PBEsol predicts that MgPd (Pm-3m) (on the lattice of MgAg) has an average nearest-neighbor distance of 2.842 Å and an average Pd-site bond length (8 nearest neighbors) of 2.842 Å.
r²SCAN+rVV10 predicts that I6 Ti1 V1 (P-31m, no. 162) (+1% uniaxial strain along [0001], other dimensions held) has a net magnetic moment μ of 0.38 μB/atom.
PET-OMat-S (machine-learned potential) predicts that ordered Cd₀.₆Zn₀.₄S (R3m, no. 160) (-1% uniaxial strain along [11-20]) has a strain energy Es of 0.444 meV per atom and a uniaxial stress σ (positive in tension) of -0.602 GPa.
GFN1-xTB (tight binding) gives CuAgBr2 (R3m) (-2% uniaxial strain along [0001]) a computed Eg of 2.18 eV.